Simulation summary

r2SCAN gives Ti₂MnIr₂AgAl₂ (P-4m2) a unscreened plasma energy of free electrons of 3.12 eV, a lowest plasmon of 18.15 eV, a sunlight absorbed by an opaque piece of 49 %, a daylight through a 10 nm film of 16 %, a width of hyperbolic range of 0.00 eV and a mean interband ε2 from 800 to 2500 nm of 23.